Simulation summary

crystal, system, method, remark, result
"N substituting for O, with H added, near the a-HfO2/a-In3GaZn2O8 interface", 0.5 Å from interface 1 on the amorphous In3GaZn2O8 side, HISS, one site in one model; the passivant doesn't stay bonded at the defect; includes a wider rearrangement of the stack; the same calculation in HSE06 missed its lab check, (+6/0) charge transition level above the VBM of amorphous In3GaZn2O8 1.75 eV
interstitial-type O defect near the boundary of non-crystalline Al2O3 on non-crystalline In3GaZn2O8, "d = 1.3 Å from interface 1 into a-Al2O3, bonding: 2 O (q = +2), 3 Al (q = -2)", HISS, one site in one model; the glass itself may hold the carrier; includes a wider rearrangement of the stack; not converged with the cell's size; its depth differs with its charge; the same calculation in HSE06 missed its lab check, (+2/+1) charge transition level above the VBM of amorphous In3GaZn2O8 0.27 eV